- Rb2Li2ZrTe4 (C222, No. 21): r2SCAN hole eff. mass (directional harmonic avg.) 0.714 m0
- YInSc2Te2 (P4mm, No. 99), under biaxial strain of +0.8% in the (001) plane: r2SCAN computed band gap 0.00 eV
- B5P2AsBi2 (C2, No. 5), pressure: 20 GPa: HSE06 computed minimum direct band gap 2.134 eV
- PtSn (Pnma): PBEsol density of electronic states g(E) within roughly 0.4 eV on either side of the Fermi level 0.265 states/eV per atom, highest Gamma-point phonon wavenumber of the calculated cell 195.8 1/cm
- GaAl2Sb3 (P3m1, No. 156): SCAN computed band gap 0.61 eV
- AgCdVSO3 (P1, No. 1): PBEsol formation energy per atom -1.29 eV per atom
- Ti4Cr (I4/m, No. 87), under biaxial strain of +3% in the (001) plane: OFR2 atomic volume 16.3 Å^3/atom
- SrH2PbO2Cl2 (Cm, No. 8): r2SCAN hole eff. mass (directional harmonic avg.) 1.966 m0, highest Gamma-point phonon wavenumber of the calculated cell 3770 1/cm
- Pb2TiSe2S2 (Fmm2, No. 42): PBEsol formation energy per atom -0.73 eV per atom
- LaCeIr2Ga6 (Amm2, No. 38), under biaxial strain of -1% in the (001) plane: HISS atomic volume 19.2 Å^3/atom
- CaPdN (P4_2/mmc, No. 131): r2SCAN phonon-induced electrical resistivity parallel to the basal plane at 300 K 4.248 micro-ohm cm, c-axis resistivity due to electron-phonon scattering at 300 K 116.3 micro-ohm cm, electron-phonon mass enhancement parameter λ 0.121, average distance an electron travels between collisions at 300 K 22.61 nm
- V2Ag5Au3 (Amm2, No. 38): HSE06 formation energy per atom -0.02 eV per atom
- GeBi2Te4 (R-3m), -0.5% uniaxial strain along [0001]: HSE06 computed band gap 0.99 eV [observed: unstrained GeBi2Te4 (R-3m): band gap = 0.2 eV (0 K)]
- RbKN2F (C2/m, No. 12): PET-MAD-S 1.6 (machine-learned potential) Hill shear modulus 11.48 GPa, Hill Young's modulus EH 29.70 GPa, highest Gamma-point phonon wavenumber of the calculated cell 1944 1/cm, mixing energy relative to K2N2F and Rb2N2F in the C2/m structure 4.572 meV/atom, Poisson's ratio νH in the Hill approximation 0.293, vL (polycrystal) 3.700 km/s
- InGeSbI6 (P312, No. 149): SevenNet-0 (machine-learned potential) formation energy per atom -0.53 eV per atom
- Mo2PtRh (I4/mmm): LDA density of electronic states g(E) within roughly 0.2 eV on either side of the Fermi level 0.727 states/eV per atom, average electron speed at the Fermi level 5.048 10⁵ m/s
- Rh2Cu3 (R-3m, No. 166): PBEsol lowest optical-branch frequency at the BZ center (negative for an imaginary mode) 90.16 1/cm
- SrSiO3 (strontium metasilicate) (R3m, No. 160), keeping the SrCO3 lattice: PBEsol computed band gap 1.76 eV
- Ag2In (C2/c, No. 15): r2SCAN average distance between Ag and its 12 nearest neighbours 2.988 Å
- In4BAs2PSb2 (Cm), -1.6% biaxial strain in the (001) plane: MACE-MPA-0 (machine-learned potential) lowest optical-branch frequency at the BZ center (negative for an imaginary mode) 44.97 1/cm
- Cd4HgS3Te2 (R3m, No. 160), strained +4.5% in shear between [11-20] and [1-100]: PBEsol+D3(BJ) E_strain 2.655 meV/atom, shearing stress (τ) 0.710 GPa
- TiMoS4 (R3m, No. 160): r2SCAN+D3(BJ) lowest optical-branch frequency at the BZ center (negative for an imaginary mode) 33.51 1/cm
- MgZnSn2As4 (I-4, No. 82), under biaxial strain of +2% in the (100) plane: PET-OMat-S (machine-learned potential) E_strain 4.352 meV/atom, mean biaxial stress (tension positive) 1.232 GPa
- CsK3AuCl3 (Pm-3m, No. 221): SCAN+rVV10 computed band gap 4.30 eV